DFT results

the gas-phase reaction Bi(SH)3 → Bi(SH)2 + SH by a collision-limit estimate on CCSD(T)//PBE0-D3(BJ) (remark: not checked against measurements) -> log10 of an upper bound on the high-pressure rate constant in s⁻¹ (200 °C) -6.9, log10 of an upper bound on the high-pressure rate constant in s⁻¹ (300 °C) -2.7, log10 of an upper bound on the high-pressure rate constant in s⁻¹ (400 °C) 0.3
gas-phase reaction RhCp(CO)(NCMe) → RhCp(NCMe) + CO, NCMe: acetonitrile by a collision-limit estimate on PBE0-D3(BJ) (remark: not checked against measurements) -> log10 of an upper bound on the high-pressure rate constant in s⁻¹ (200 °C) -5.8, log10 of an upper bound on the high-pressure rate constant in s⁻¹ (300 °C) -1.5, log10 of an upper bound on the high-pressure rate constant in s⁻¹ (400 °C) 1.4
gas-phase reaction BiMe2Br → BiMe2 + Br by a collision-limit estimate on ωB97M-V//PBE0-D3(BJ) (remark: not checked against measurements) -> log10 of an upper bound on the high-pressure rate constant in s⁻¹ (200 °C) -13.4, log10 of an upper bound on the high-pressure rate constant in s⁻¹ (300 °C) -8.3, log10 of an upper bound on the high-pressure rate constant in s⁻¹ (400 °C) -4.6
the gas-phase reaction Ta(SiH3)F4 → Ta(SiH3)F3 + F by a collision-limit estimate on ωB97M(2)//PBE0-D3(BJ) (remark: not checked against measurements) -> log10 of an upper bound on the high-pressure rate constant in s⁻¹ (200 °C) -45.7, log10 of an upper bound on the high-pressure rate constant in s⁻¹ (300 °C) -34.6, log10 of an upper bound on the high-pressure rate constant in s⁻¹ (400 °C) -26.8